Calculated properties

- amorphous In-Ga-Zn oxide (In:Ga:Zn = 4:2:3), H atom (neighbours In at 1.89 Å (which has 4 O), In at 1.90 Å (5 O); nearest O at 2.60 and 2.81 Å) at an O vacancy holding one H (charge +1; as H on metal; the missing O was bonded to 3 In and 1 Zn; nearest metals In at 2.1 Å, In at 2.3 Å, Zn at 2.4 Å, In at 2.7 Å and Zn at 3.1 Å): r2SCAN (remark: such values missed their lab check, which had only other elements; a learned potential made the glass) quadrupole coupling C_Q of ²H 0.068 MHz, field-gradient asymmetry η 0.10
- I-adsorbed RhSi(011) (MnP-type, Si-terminated, axes b < a < c), 1.58 nm² surface supercell: RPBE//rev-vdW-DF2 (remark: not checked against measurements) mean formation energy per adsorbate (0.6 per nm², against I2(g)) -0.91 eV, mean formation energy per adsorbate (2.5 per nm², against I2(g)) -1.03 eV, mean formation energy per adsorbate (3.8 per nm², against I2(g)) -1.04 eV, mean formation energy per adsorbate (5.1 per nm², against I2(g)) -0.97 eV, mean formation energy per adsorbate (6.3 per nm², against I2(g)) -0.84 eV, mean formation energy per adsorbate (7.6 per nm², against I2(g)) -0.73 eV
- the reaction OC(O)CC(O)CF2O* → OC(O)CC(O)CFO* + F* on Cu(111): optB88-vdW//rev-vdW-DF2 (remark: not checked against measurements) reaction energy (each species adsorbed separately) -0.63 eV
- amorphous In-Ga-Zn oxide (In:Ga:Zn = 1:1:2), Zn atom (neighbours O at 1.97, 2.00, 2.04 and 2.05 Å; H at 2.11 Å; nearest metal Zn at 2.85 Å; 2.11 Å from the defect) at interstitial H (charge 0; as H on metal; nearest metals Zn at 1.6 Å, Zn at 2.1 Å, Zn at 2.8 Å, Zn at 3.2 Å and In at 3.3 Å): r2SCAN (remark: a learned potential made the glass; the structure isn't a minimum in HSE06; this form is never the stable one in HSE06) net s spin on the atom (in its PAW sphere) -0.006 electrons, net p spin on the atom (in its PAW sphere) -0.005 electrons, net d spin on the atom (in its PAW sphere) 0.022 electrons